Computed values

crystal & space group & method & average volume per atom [Å^3/atom] \\
\hline
PbSnPoSe & R3m, No. 160 & r2SCAN+rVV10 & 31.5 \\